Computed values

1. YMnNiGe2 in I-4m2: GAM net magnetization 0.82 μ_B/atom